Calculated properties

According to r2SCAN+rVV10, Mg3ZnN2F2 [Imm2] has a bulk modulus B0 of 118 GPa.

According to r2SCAN, Na2Tl5Ag3Mg2Hg2S14 [C222, No. 21] has a bulk modulus B0 of 49 GPa.

According to r2SCAN, CsCo20As6 [Cm] has a bulk modulus B0 of 54 GPa.

According to r2SCAN, OsTe15O48 [R-3, No. 148] has a bulk modulus B0 of 112 GPa.

According to r2SCAN, ordered Mg0.5Hg0.5O [R-3m, No. 166] has a bulk modulus B0 of 107 GPa.

At the r2SCAN level, Rb2CuNbOTe3 [P2_1/c, No. 14] shows a bulk modulus B0 of 17 GPa.

At the r2SCAN level, La2SnO [Pnma, No. 62] shows a bulk modulus B0 of 44 GPa.

At the r2SCAN level, NaCaSbO4 [P4_122, No. 91] shows a bulk modulus B0 of 84 GPa.

At the r2SCAN level, Mn2GaO6 [Pbcn, No. 60] shows a bulk modulus B0 of 219 GPa.

At the r2SCAN level, TlTa6S4 [Pmc2_1, No. 26] shows a bulk modulus B0 of 61 GPa.

At the r2SCAN level, MoO3 [P63] shows a bulk modulus B0 of 43 GPa.

According to r2SCAN, Ba4Nb12O19 [Cmmm] has a bulk modulus B0 of 193 GPa.